Computed values

Formula  Symmetry  System  Functional  Result  experiment
calcium tin sulfide (CaSn2S3)  I4/mmm  -  HSE06  ΔEf -1.00 eV atom⁻¹  -
B-V2O5  C2/c  +3% biaxial strain in the (010) plane  PBEsol  static dielectric constant 108.2  unstrained V2O5 (Pmmn): static permittivity = 13.8